PBE+D3(BJ) gives CsCl-type MgAg (+1.5% isotropic strain within the (001) plane) (remark: doubtful: the k-mesh, or the interpolation on it, may be too coarse) a lowest zone-centre optic mode frequency (negative when imaginary) of 210.9 cm-1. Experiment gives GaP (F-43m) a thermal conductivity of 110 W/(m K) (298 K, undoped). Experiment gives unstrained GaP (F-43m) a thermal conductivity of 110 W/(m K) (300 K). Experiment gives unstrained GaP (cubic, F-43m) a thermal conductivity of 75.2 W/(m K) (298 K). DFT-PBEsol gives 3C-GaP (-1.5% isotropic strain within the (001) plane) a lowest zone-centre optic mode frequency (negative when imaginary) of 363.4 cm-1, a directionally averaged lattice thermal conductivity κL at 300 K of 112.9 W m⁻¹ K⁻¹, a phonon thermal conductivity κph in the plane normal to c at 300 K of 111.2 W m⁻¹ K⁻¹, a c-axis lattice thermal conductivity at 300 K of 116.4 W m⁻¹ K⁻¹ and an average lattice thermal conductivity of the isotopically pure crystal at 300 K of 127.2 W m⁻¹ K⁻¹.